First-principles data

| Compound | System | Method | Remark | log₁₀ k at 100 °C (barrier crossing, k in s⁻¹) | log₁₀ k at 200 °C (barrier crossing, k in s⁻¹) | log₁₀ k at 300 °C (barrier crossing, k in s⁻¹) | log₁₀ k at 400 °C (barrier crossing, k in s⁻¹) |
|---|---|---|---|---|---|---|---|
| OH-functionalized amorphous SiO2 (4.1 groups/nm²) | reaction O-H* + O-B(OiPr)2* → (O)2B(OiPr)* + iPrOH (later ligand exchange; following O-H* + B(OiPr)3 → O-B(OiPr)2* + iPrOH; the grafted B is bonded to one O of the surface), simulation cell of area 1.45 nm² | transition-state theory on rev-vdW-DF2//r2SCAN+rVV10 | r2SCAN+rVV10 missed its lab check on barriers; one patch of a glass that a learned potential made; the products lie above the transition state | 2.8 | 4.8 | 6.1 | 7.0 |